| Formula | Space group | Case | Theory | Remark | Result |
|---|---|---|---|---|---|
| Ga₃Al₂P₄Sb | R3m, rhombohedral | - | optPBE-vdW | - | volume per atom 22.7 Å^3/atom |
| Mg₂Ni₃Si | R-3m, rhombohedral | - | SCAN | - | DOS within ~0.2 eV of E_F 0.381 states/eV per atom |
| FePt₃Ni₈ | P2/m, monoclinic | -1.5% biaxial strain in the (100) plane | GGA-PBEsol | - | a 5.153 Å; cell length b 3.552 Å; c 8.069 Å; density 13.30 g cm⁻³; mean nearest-neighbor separation 2.512 Å; minimum distance from Pt to its nearest neighbors 2.514 Å |
| Ti₂Co₃NiSiGe₃ | P1, triclinic | +2% uniaxial strain along [100], other dimensions held | r2SCAN+SOC | - | DOS within ~0.2 eV of E_F 0.728 states/eV per atom |
| ZnSiO₃ (zinc metasilicate) | R3c, rhombohedral | - | GGA-PBEsol | - | elastic stiffness constant C44 127.7 GPa; Voigt-Reuss-Hill Poisson ratio ν_VRH 0.255; longitudinal wave velocity of the polycrystalline aggregate 8.932 km s⁻¹; shear sound speed (polycrystalline) 5.120 km s⁻¹; Debye temperature from elastic constants 831.8 K |
| CS₂ (carbon disulfide) | Cmce, orthorhombic | at 4 GPa | r2SCAN+D3(BJ) | - | B_0 28 GPa |
| PbVF₆ | R-3m, rhombohedral | - | SevenNet-l3i5 (machine-learned potential) | - | volume per atom 13.7 Å^3/atom |
| Ba₄Zn₂PNAs₂ | Pm, monoclinic | -1.5% biaxial strain in the (001) plane | r²SCAN | - | volume per atom 28.4 Å^3/atom |
| SnSeTe | - | sheet, +1% biaxial strain in its plane | r2SCAN+rVV10 | - | mean nearest-neighbor separation 2.819 Å; thickness d from the bottommost to the topmost atom 9.960 Å; minimum distance from Se to its nearest neighbors 2.772 Å; largest Se–ligand distance in the first coordination shell 2.772 Å |
| MnCo3Fe2Ni2 | P-4m2 | - | vdW-DF-cx | not the ground state | computed E_g 0.00 eV |
| Na₂InH₅ | P4/mmm, tetragonal | - | PET-OMAD-S (machine-learned potential) | doubtful: the cell is unstable against strain in DFT | elastic stiffness constant C11 34.82 GPa; elastic stiffness constant C12 1.01 GPa; elastic stiffness constant C13 7.13 GPa; elastic stiffness constant C33 73.93 GPa; elastic stiffness constant C44 -10.56 GPa |
| PbCdTe2 | P3m1 | - | GGA-PBEsol | - | minimum optical phonon frequency ω_min at the Γ point (imaginary modes negative) 11.25 1/cm |
| TaTiCo₆ | I4mm, tetragonal | - | PBEsol+SOC | - | net spin moment 0.58 μB/atom |
| MoAu₄ | C2/m, monoclinic | -1% biaxial strain in the (010) plane | r²SCAN | - | net spin moment 0.00 μB/atom |
| Ba₄Bi₂Se | I4/mmm, tetragonal | - | MACE-MPA-0+D3(BJ) (machine-learned potential) | - | B_0 26 GPa |
| C4H20B4Cl2N2O6 | P-1 | - | HSE06+D3 | - | volume per atom 9.5 Å^3/atom |
| Ta₂W₃Mo₂ | R-3m, rhombohedral | -2% biaxial strain in the (0001) plane | EAM (force field) | - | volume per atom 16.0 Å^3/atom |
| Be₄FeSi | F-43m, cubic | - | GGA-PBEsol | - | Voigt-Reuss-Hill Poisson ratio ν_VRH 0.160; longitudinal wave velocity of the polycrystalline aggregate 9.903 km s⁻¹; shear sound speed (polycrystalline) 6.303 km s⁻¹; Debye temperature from elastic constants 1020 K |
| Ag₈Al | C2/m, monoclinic | - | PET-OMat-S (machine-learned potential) | - | volume per atom 17.5 Å^3/atom |
| Pb₂MgZnS₄ | Pmm2, orthorhombic | on the lattice of Pb2MgSnS4 | HSEsol | - | computed E_g 1.42 eV |
| Hf2CoCu3Al2 | P3m1 | - | MS-PBEl | - | computed E_g 0.00 eV |
| WMoS3Te | - | sheet | r²SCAN | doubtful | E_vac − E_VBM 6.03 eV |
| RbLaSe2 | R-3m | - | PET-OMAD-S (machine-learned potential) | - | Hill shear modulus 17.28 GPa; aggregate Young's modulus Y (VRH) 44.31 GPa; elastic stiffness constant C11 57.59 GPa; elastic stiffness constant C12 23.06 GPa; elastic stiffness constant C13 20.89 GPa; elastic stiffness constant C33 60.25 GPa |
| HfIn₂F₈ | C2/m, monoclinic | - | GGA-PBEsol | - | enthalpy of formation -2.91 eV atom⁻¹ |